Simulation summary

the aqueous equilibrium [VOCl(OH)(H2O)3]⁺ + Cl⁻ + H⁺ ⇌ [VOCl2(H2O)3]⁺ + H2O was studied in ωB97M-V/SMD//B3LYP-D4 with 12 explicit outer waters (remark: not checked against measurements, and ωB97M-V/SMD's mean absolute error on binding constants is 1.8 log units), where its log K_eq at 25 °C equals -6.6 and its standard free energy of reaction (ΔG°_r, 25 °C) equals 37.8 kJ/mol.
Within PBE0-D3(BJ), the gas-phase reaction AuCl(PF3) → AuCl + PF3 is found to have a length of the Au-P bond to the dissociating ligand before dissociation of 2.162 Å, a Σ(Wiberg-Mayer bond orders) to the leaving ligand of 0.73, a compliance-based force constant of the bond that breaks of 275 N/m, a sum of Bader atomic charges over the leaving ligand in the reactant of 0.30 e and a vertical electronic dissociation energy (unrelaxed fragments) of 238 kJ/mol.
An In atom (bonded to 6 O at 2.10 to 2.42 Å) in amorphous In-Ga oxide (In:Ga = 2:1) (defect-free, quenched sample 1) was studied in HSE06 on r2SCAN geometries (remark: such values missed their lab check, which had only other elements; a learned potential made the glass), where its ¹¹⁵In C_Q equals 228 MHz.
Within B3LYP-D4/C-PCM, the second transition state in the aqueous cleavage of the Ge-Si bond of GeH2(SiH3)-SiH3 (a cluster model of SiGe) by F⁻ with NH4⁺ (3 further explicit waters, etchant at 1 mol/L, its parts already together, direct path with no adduct; at this point: H transfer) is found to have an internuclear distance of the scissile Ge–Si bond to the leaving group of 4.377 Å and an absolute value of the imaginary frequency of 981 cm^-1.
Iron on the barium site in rhombohedral TiBaO₃ was studied in DD-RSH-CAM (remark: less sure for a partly filled d or f shell; this method missed its lab check), where its (+2/+1) defect level above the top of the valence band equals 0.85 eV, its (+2/+1) defect level below the bottom of the conduction band equals 4.45 eV, its (+1/0) defect level above the top of the valence band equals 2.87 eV and its (+1/0) defect level below the bottom of the conduction band equals 2.43 eV.
an extra Ru atom in hydrogenated amorphous silicon nitride (SiN:H) with 20% H (charge 0, mean over cells) was studied in r²SCAN (remark: not checked against measurements; the glass is a bond-switching model; a lower path may be missing; an electronic state is unsure), where its diffusion barrier for 10 Å of travel starting at the global-minimum site equals 3.18 eV.
Within PBE0-D3(BJ)/SMD//B3LYP-D4, the aqueous cleavage of the Si-Ge bond of Si(GeH3)(OH)2-GeH3 (a cluster model of SiGe) by HF with H3O⁺ (3 further explicit waters, etchant at 1 mol/L, its parts already together, associative path) (remark: this method missed its lab check; the change with temperature is unreliable; ωB97M-V's barriers for Ge and SiGe are far above those from measured etch rates) is found to have a log10(k_Eyring/s⁻¹) per bond at 80 °C with 1 mol/L pre-associated etchant of -0.4.
Within harmonic transition-state theory on r2SCAN+rVV10//rev-vdW-DF2, the dissociation of adsorbed Al(CH₃)₃Cl into adsorbed Al(CH₃)₃ and Cl on Ru(0001) (remark: the same calculation in rev-vdW-DF2 missed its lab check on barriers; the barrier may be far too high, as the path may not begin at the reactant's lowest pose; further bonds break past the saddle) is found to have a 300 °C reverse rate constant per site at unit coverages, log10(k/s⁻¹) of 0.5.
Boron on the germanium site complexed with the hydrogen interstitial in zinc-blende Si₀.₅Ge₀.₅ (ordered alloy, q = 0, C3v) was studied in r²SCAN, where its length of the H–B bond at the defect center in a supercell of 64 lattice sites with single-k-point sampling equals 1.351 Å and its net spin magnetic moment equals 0 Bohr magnetons.
the gas-phase ion-pair formation e⁻ + GaMe(iBu) → Ga(iBu)⁺ + CH3⁻ + e⁻ was studied in r2SCAN-D4//ωB97X-D3(BJ) (remark: not checked against measurements), where its E_th (thermochemical, 0 K) equals 8.68 eV.
an adsorbed B atom on the Si-terminated PtSi(011) surface (axes b < a < c) was studied in rev-vdW-DF2, where its net atoms-in-molecules (AIM) charge of the adsorbate equals -1.01 e, its ΔΦ_ads at an area of 1.58 nm² per adsorbate equals -0.01 eV and its highest harmonic vibrational frequency of the adsorbate equals 785 cm^-1.
Within B2GP-PLYP-D3(BJ)//ωB97X-D3(BJ), gaseous Mo(CO)(NH3) (name: ammine(carbonyl)molybdenum) is found to have an electronic energy of the triplet state with respect to the quintet state of 0.12 eV.
Within transition-state theory with Eckart tunneling on PW6B95-D3(BJ)//ωB97X-D3(BJ), the gas-phase reaction Hf(CH3O)(MeCp)2(CH3) + B(OH)(OSiH3)2 → Hf(OB(OSiH3)2)(MeCp)2(CH3) + CH3OH (second reactant: a molecular model of boron's hydroxyl; surface modeled: silica) (remark: not checked against measurements; overstated, as the saddle lies below the reactants) is found to have a log10(k_∞/cm³ molecule⁻¹ s⁻¹) at 100 °C of -16.9, a log10(k_∞/cm³ molecule⁻¹ s⁻¹) at 200 °C of -17.1, a log10(k_∞/cm³ molecule⁻¹ s⁻¹) at 300 °C of -17.1 and a log10(k_∞/cm³ molecule⁻¹ s⁻¹) at 400 °C of -17.2.
Within HSE06 ΔSCF on r2SCAN+rVV10 geometries, a Hf atom (in C9H17HfN2O3; bonded to 2 N and 5 C, and to O of the surface) of the adsorbed product of the step O-Hf(C5H5)(NMe2)2* + O3 → O-Hf(C5H5)(NMe2)(NMeCH2-OOOH)* (earlier: HfCp(NMe2)3 binds at O-H and loses NMe2 as HNMe2) on (101)-oriented α-cristobalite SiO₂ with a single-silanol surface concentration of 4.9 × 10¹⁴ cm⁻² (coverage = 0.61/nm2) (remark: not checked against measurements; the product may have lower forms; less sure for a transition metal in a compound) is found to have a ΔBE(Hf 4f7/2) relative to Hf bonded to 3 N and 5 C in HfCp(NMe2)3(g) of 1.21 eV.
The removal of one surface atom as H2O(g) on surface formed by adsorbing H atoms on bare amorphous InGaZnO₄ at an areal density of 15.5 nm⁻² (surface unit cell of 1.16 nm²) was studied in rev-vdW-DF2//r2SCAN+rVV10 (remark: not checked against measurements; a rebuilt layer, which a real surface needn't reach; an upper bound; electrons probably enter the slab's conduction band, so it's sensitive to the cell and method; one patch of a glass that a learned potential made), where its E_rem, lowest value among the sites found, any ligands sourced from the surface equals 1.26 eV.
The reaction Zr-O + NH3 → Zr-NH2 + H-O of one molecule with one Zr-O bond in ZrO₂ glass (at one 2.18 Å bond picked for a low product, with the attacked Zr bonded to 6 O, and the leaving O to 4 Zr at angles of 100°, 103° and 106° to the bond) was studied in transition-state theory on r2SCAN+rVV10 (remark: not checked against measurements; a learned potential made the glass; other bonds change too; may be several orders of magnitude too high; the search is unsure in glasses with a metal; the attacked bond doesn't fully break; no tunnelling or back reaction), where its log10 of the rate constant in s⁻¹ from the pre-reaction complex at 25 °C equals -14.5 and its log10(r/s⁻¹) for the per-bond rate r at 25 °C and an equilibrium gas pressure of 1 bar equals -22.1.
A metal with a share of the trapped electrons at interstitial H (charge -1; with two electrons trapped on metals) in amorphous ternary oxide containing gallium and zinc in a mole ratio of 1 to 2 was studied in LAK on r2SCAN geometries (remark: such values missed their lab check; a learned potential made the glass; some sites may ionize in a larger cell; some sites include a lasting rearrangement of the glass; most sites are probably less stable than at charge +1), where its ⁶⁷Zn QCC magnitude (C_Q), avg. of 9 sites where the metal is Zn equals 25.1 MHz, its minimum absolute nuclear quadrupole coupling constant C_Q of zinc-67 among 9 sites where that atom is zinc equals 17.7 MHz, its largest absolute ⁶⁷Zn NQCC (C_Q) of 9 sites with Zn in that position equals 41.3 MHz, its spread (1 s.d.) in the absolute value of the nuclear quadrupole coupling constant C_Q of ⁶⁷Zn among 9 sites where the atom is zinc equals 6.9 MHz, its magnitude of the ⁷¹Ga quadrupole coupling constant C_Q, averaged over 5 sites where the metal is Ga equals 21.5 MHz and its lowest absolute value of e²qQ/h (C_Q) for ⁷¹Ga among 5 such sites occupied by gallium equals 17.6 MHz.
the reaction CH2NH* → CHNH* + H* on Al/Rh-terminated RhAl(110) was studied in harmonic transition-state theory on RPBE//rev-vdW-DF2, where its decadic logarithm of the forward rate coefficient in s⁻¹ at 200 °C equals 10.5, its decadic logarithm of the forward rate coefficient in s⁻¹ at 300 °C equals 10.9, its decadic logarithm of the forward rate coefficient in s⁻¹ at 400 °C equals 11.3, its 300 °C reverse rate constant per site at unit coverages, log10(k/s⁻¹) equals 7.6 and its common logarithm of the reaction probability per molecule striking the surface from the gas at 300 °C equals -2.6.
Within r²SCAN, an In atom (bonded to 6 O; 3.83 Å from the defect) at an O vacancy holding two H (charge +2; as one H on metal and a hydroxyl; the missing O was bonded to 2 In, 1 Ga and 1 Zn; nearest metals Zn at 1.9 Å, In at 2.2 Å, Ga at 2.4 Å, In at 2.6 Å and Zn at 3.2 Å) in a-In–Ga–Zn–O with cation ratio In:Ga:Zn = 2:1:2 (remark: such values missed their lab check, which had only other elements; a learned potential made the glass) is found to have a ¹¹⁵In C_Q of 201 MHz and an EFG asymmetry parameter η of 0.69.
Within TASK, interstitial H near the interface of SiO2 on Si(001) (model 2) (7.3 Å into the Si from interface 1, bonded to 2 Si at charge +1, bonded to 1 Si at charge -1) (remark: one site in one model; its depth differs with its charge; the same calculation in HSE06 missed its lab check) is found to have an E_t − E_v (+1/-1), Si of 0.65 eV.
MoO2Cl2 adsorbed on a full inhibitor layer of butanethiol (bound by BuSH + OH* → C4H9S* + H2O; 4.1 per nm²) on model native oxide of W: a-WO₃, 4.1 OH nm⁻² (1.46 nm² surface unit cell) was studied in transition-state theory on optB88-vdW//r2SCAN+rVV10 (remark: not checked against measurements; one patch of a glass that a learned potential made; with estimated vibrations), where its Arrhenius desorption activation energy of the intact molecule at 400 °C equals 0.83 eV, its lg(k_des/s⁻¹), molecular desorption, T = 250 °C equals 9.7, its lg(k_des/s⁻¹), molecular desorption, T = 400 °C equals 11.5 and its lg(k_des/s⁻¹), molecular desorption, T = 550 °C equals 12.6.
the gas-phase dissociative ionization e⁻ + AlMe(OiPr) → AlMe⁺ + OiPr + 2 e⁻ was studied in ωB97M-V//ωB97X-D3(BJ) (remark: not checked against measurements), where its E_th (thermochemical, 0 K) equals 11.00 eV.
Within r²SCAN, the Σ57 (774)[1-10] symmetric tilt grain boundary in bcc Nb (remark: this method missed its lab check) is found to have a GB energy of 1.24 J/m^2 and an interface excess volume per area of 0.10 Å.
Within ωB97X-D3(BJ), gaseous Ru(cyclo[CH2CHCHCHCHCH])(cymene) (cymene: p-cymene) is found to have a dipole moment of 1.97 D.
Within HSE06 on r2SCAN geometries, 3C-SiC:N (F-43m, [N] = 3.0×10²¹ cm⁻³, 6.25% of C sites) (without spin-orbit coupling, periodic arrangement of neutral dopant atoms, undoped bulk r2SCAN cell dimensions) (remark: this method missed its lab check) is found to have an electron optical effective mass of 0.388 m0 and an unscreened plasma energy ħω_p of 3.28 eV.
An ordered monolayer of the phosphonic acid C10H6F17O3P (R-PO(OH)2 → RPO3H* + ½ H2, R = 1H,1H,2H,2H-perfluorodecyl) on bare Mo(110) (2.86 molecules per nm², 1 per cell) was studied in rev-vdW-DF2, where its number of gauche defects in the tails equals 0 per cell, its avg. no. of bonds to substrate equals 4 per molecule and its average O–Mo bond length (molecule–surface) equals 2.30 Å.
Within ωB97X-D3(BJ), gaseous WCl2(NH2) (name: amidodichlorotungsten) is found to have a W–Cl distance (center to ligand) of 2.280 Å, a tungsten–nitrogen distance of 1.916 Å, a Cl-W-Cl bond angle of 125 degrees and an angle between the W–Cl and W–N bonds of 118 degrees.
Within HSE06, the tin interstitial in 3C-SiC [F4̄3m, cubic] (at the lowest point of the migration energy curve) (remark: a rival form or path lies close; not checked against measurements) is found to have a P_min (q = +4, E_F at VBM), lowest principal value of the elastic dipole tensor P_ij (P > 0 for expansion) of 27.4 eV, a P_2 (principal elastic dipole components ordered P_1 ≤ P_2 ≤ P_3, positive = expansive), q = +4, E_F = E_VBM of 27.7 eV and a largest elastic dipole eigenvalue at charge +4, Fermi energy at the valence-band maximum (positive if the lattice expands) of 27.7 eV.
The reaction Hf(NMe2)4 → C8H23HfN4* + H* (by C-H scission; Hf(NMe2)4 = tetrakis(dimethylamido)hafnium) at a full inhibitor layer of 1,2,4-triazole (bound by triazole → C2H3N3*; 2.7 per nm²) on bare W(110) (1.48 nm² cell) was studied in optB88-vdW//r2SCAN+rVV10 (remark: not checked against measurements), where its apparent barrier (transition state vs. separated reactants) equals -1.21 eV, its reaction barrier from the adsorbed state equals 0.31 eV, its TS energy on the inhibited surface relative to that on the uninhibited surface, each at its best site equals 1.72 eV and its reaction energy from the separated reactants to the adsorbed products equals -1.73 eV.
Within LDA, polar o-ZrO₂ with 6.25% of the cations replaced by Ge ((111) film, -1% biaxial strain, Zr₃₀Ge₂O₆₄ SQS cell, single domain, axis 1 = long axis, axis 3 ∥ P (fluorite reference)) (remark: not checked against measurements) is found to have a C11 of 371 GPa, a C22 of 380 GPa, a C33 of 375 GPa, a C23 of 135 GPa, a C13 of 127 GPa and a C12 of 153 GPa.
Within HSE06 on r2SCAN+rVV10 geometries, the 180° domain wall on the (314̄0) plane in wurtzite GaP (array of kinks spaced 3.5 cells apart on an IDB*, wall moves as the kinks move) (remark: not checked against measurements) is found to have an E_DW of 266.3 mJ/m² and an energy barrier for domain-wall motion by one step, per unit area of 142.9 mJ/m².
free-standing 1T-SnS₂ monolayer with Te at the S site was studied in HSE06 (remark: such sites, shapes and spins missed their lab check), where its total magnetic moment (spin only) in charge state 0 equals 0.0 Bohr magnetons, its nearest-neighbor Te–Sn distance in charge state 0 equals 2.87 Å and its Bader charge of the Te atom in charge state 0 equals -0.43 e.